Task: estimate the r2SCAN ΔSCF result for an iridium interstitial (Ir_i) in corundum (aluminium oxide) (charge +3, atom: O with 3 Al at 1.85 to 2.10 Å and 1 Ir at 1.98 Å, 2.0 Å from the defect) (remark: such values missed their lab check; metastable, as the same atoms form a lower defect).
Answer: O 1s binding energy shift with respect to the pristine bulk 1.45 eV, initial-state term of ΔEB(O 1s) (defective minus perfect crystal) 1.94 eV and final-state contribution to the O 1s core-level shift relative to the perfect crystal -0.49 eV

Task: estimate the transition-state theory on r2SCAN+rVV10 result for the etch step CH3F(g) → CH3 (on 1 O) + F (on 2 Zr) (CH3F breaking its C-F bond) on bare monoclinic ZrO2(001) (1.07 nm² cell) (remark: not checked against measurements; the surface is metastable, as it has a lower form).
Answer: base-10 logarithm of the reaction rate in s⁻¹ per unoccupied site, starting from the gaseous reactant at 1 Torr and 250 °C -2.0, base-10 logarithm of the reaction rate in s⁻¹ per unoccupied site, starting from the gaseous reactant at 1 Torr and 600 °C -0.2, log10 of the forward rate constant (s⁻¹) at 25 °C, starting from the adsorbed reactant -8.4, log10 of the forward rate constant (s⁻¹) at 250 °C, starting from the adsorbed reactant 0.5 and log10 of the forward rate constant (s⁻¹) at 600 °C, starting from the adsorbed reactant 5.3

Q: What does DD-r2SCAN + one-dimensional multiphonon theory with HSE06 coupling give for a vacancy of N in BN (F-43m) (net spin 1 μB at charge 0 and 0 μB at charge -1) (remark: a lower electronic state was found; other routes probably dominate; such values missed their lab check badly, and real capture can be far faster)?
A: The σn (direct multiphonon, 300 K, q = 0) is 2.2e-17 cm².

Task: estimate the LC-ωPBE-D3(BJ)/SMD//B3LYP-D4 result for the Si(OH)3-NH2 + HF reaction in water (Si–N bond breaking, silicon nitride cluster model) (1 further explicit water, etchant at 1 mol/L, associative path) (remark: this method missed its lab check).
Answer: G(reactant complex) − G(separated reactants) at 25 °C 8.3 kJ mol⁻¹, G_rel of the 1st TS (forming Si–F bond, 25 °C, zero at separated reactants) 30.5 kJ mol⁻¹, ΔG(separated reactants → intermediate adduct) at 25 °C -51.6 kJ mol⁻¹, Gibbs energy of the Si–N cleavage transition state (TS2) at 25 °C measured from the reactants at infinite separation -27.3 kJ mol⁻¹ and ΔGPC relative to isolated reactants (T = 25 °C) -47.2 kJ mol⁻¹

Task: estimate the DD-RSH-CAM result for interstitial Ta in MgAl2O4 spinel (Fd-3m) (remark: a lower state may be missing; this method missed its lab check).
Answer: q_max (stable charge states) 5 e

Q: What does HSE06 on r2SCAN geometries give for an O atom (bonded to 1 In and 2 Zn; 3.81 Å from the defect) at interstitial H (charge -1; as H on metal; nearest metals Zn at 1.7 Å, In at 2.0 Å, Zn at 2.8 Å, In at 3.3 Å and Zn at 3.4 Å) in amorphous In-Ga-Zn oxide (In:Ga:Zn = 1:1:4) (remark: such values missed their lab check; a learned potential made the glass; usually not the lowest form at this charge)?
A: The ¹⁷O quadrupole coupling constant (C_Q) is 5.63 MHz.

Q: What does r2SCAN ΔSCF give for an O atom (neighbours Ga at 1.82 Å (which has 4 O), Ga at 1.90 Å (4 O), Zn at 2.03 Å (4 O)) in amorphous GaZnO_x (Ga/Zn = 5/1) (undefected host, quenched structure no. 4) (remark: not checked against measurements; a learned potential made the glass)?
A: The O 1s chemical shift in binding energy, referenced to the average of all O sites in the defect-free film is 0.00 eV.

Task: estimate the rev-vdW-DF2 result for an ordered monolayer of the sulfonic acid C12H26O3S (R-SO3H → RSO3* + H*, R = dodecyl, H* on a surface anion) on bare rutile TiO2(110) (3.49 molecules per nm², 2 per cell) (remark: this kind of calculation missed its lab check; sensitive to the slab's thickness; such tilts were far too large).
Answer: tail tilt ⟨θ⟩ from the surface normal 51.5 degrees

Q: What does RPBE//rev-vdW-DF2 give for the reaction Al(C2H5)2* → Al(C2H5)* + C2H5* on Al/Ru-terminated RuAl(110)?
A: The barrier height from the adsorbed reactant to the transition state is 0.03 eV.

Q: What does PBEsol ΔSCF on r2SCAN+rVV10 geometries give for a surface W atom (bonded to 10 W, and to Cl of the adsorbate; level with the adsorbate-free surface's top heavy atom; one of 6 alike) beside reacted SOCl2 (split into S (on W), O (on W) and 2 × Cl (on W)) on pristine W(110) (adsorbed at a surface density of 0.88 × 10¹⁴ per cm²) (remark: its lab check passed, but had no case like this; other products may be lower)?
A: The binding energy of the W 4f7/2 photoemission line (zero at the Fermi level, calibrated using one measured line) is 31.24 eV and the ΔBE(W 4f7/2) vs. the substrate peak is -0.16 eV.

Task: estimate the r2SCAN on HSE06 geometries result for magnesium-site silver (Ag_Mg) in B1 magnesia (charge +2, spin 1/2, about D4h symmetry, nucleus: O with 1 Ag at 2.02 Å and 5 Mg at 2.15 to 2.27 Å, 2.02 Å from the atom with the most spin, mean of 4 alike).
Answer: ¹⁷O CQ -8.28 MHz and net unpaired spin inside the atomic Voronoi polyhedron 0.035 electrons

Task: estimate the LAK on r2SCAN geometries result for a Zn atom (bonded to 5 O; 3.95 Å from the defect) at an O vacancy holding one H (charge -1; as H on metal; the missing O was bonded to 1 In and 3 Zn; nearest metals Zn at 1.9 Å, Zn at 2.0 Å, Zn at 2.1 Å, In at 2.6 Å and Zn at 3.1 Å) in amorphous InZnO_x (In/Zn = 1/5) (remark: such values missed their lab check; a learned potential made the glass; metals trap two of the electrons, and in HSE06 such forms are almost never as stable as charge +1).
Answer: C_Q (e²qQ/h) of ⁶⁷Zn 19.3 MHz